{"formula": "transfer of the cyclic CCHCHCHCH ligand from adsorbed Mo(cyclo[CCHCHCHCH])(CO)₂(NO) to the Mo(321) surface, giving Mo(CO)₂(NO)* and cyclo[CCHCHCHCH]*", "xc": "harmonic transition-state theory on optB88-vdW//rev-vdW-DF2", "remark": "the same calculation in rev-vdW-DF2 missed its lab check on barriers; the path may rise further; the barrier may be far too high, as the path may not begin at the reactant's lowest pose; only an estimate, as no saddle converged", "log10(k1/s⁻¹), forward step, T = 200 °C": -4.6, "log10(k1/s⁻¹), forward step, T = 300 °C": -1.2, "log10(k1/s⁻¹), forward step, T = 400 °C": 1.2, "common logarithm of the rate constant of the back reaction in s⁻¹ per site, at 300 °C and unit coverages": -6.1}
{"formula": "H-transfer step from adsorbed CH₂CHCHCH₂ to the Ru(101̄5) surface, CH₂CHCHCH₂* → CH₂CHCCH₂* + H*", "xc": "harmonic transition-state theory on RPBE//rev-vdW-DF2", "log10(k1/s⁻¹), forward step, T = 200 °C": 1.4, "log10(k1/s⁻¹), forward step, T = 300 °C": 3.4, "log10(k1/s⁻¹), forward step, T = 400 °C": 4.8, "common logarithm of the rate constant of the back reaction in s⁻¹ per site, at 300 °C and unit coverages": 7.0, "log10 of the reactive sticking probability at 300 °C": 0.0}